| compound | symmetry | case | method | remark | result |
|---|---|---|---|---|---|
| bixbyite Sc<sub>2</sub>O<sub>3</sub> | - | nearest-neighbor V<sub>Sc</sub>–H<sub>i</sub> pair, charge 0, C1 symmetry, local vibrational mode: the 3rd highest of 4, mainly a stretch of O-O | r²SCAN | its lab check passed, but had no case like this | isotopic shift in harmonic frequency when the defect's ¹⁶O is replaced by ¹⁸O -22.7 cm^-1; isotopic shift in harmonic frequency on substituting ¹⁸O for ¹⁶O at a site 1.50 Å from the defect's O -23.0 cm^-1 |
| monoclinic HfO2 | P21/c | Ta on Hf's site next to interstitial H, charge -1, C1 symmetry, local vibrational mode: the 3rd highest of 3 | r²SCAN | - | Δω<sub>harm</sub> (¹⁶O → ¹⁸O at a nearby O site) -5.1 cm^-1 |